Calculations on Y2Se3 in R-3c with DFT (LDA) (remark: doubtful: it includes the strain energy of another functional's geometry) yield a formation energy of -1.86 eV per atom.
Calculations on NiPtPd2S8 in C2/m with DFT (LDA) (remark: doubtful: it includes the strain energy of another functional's geometry) yield a formation energy of -0.44 eV per atom.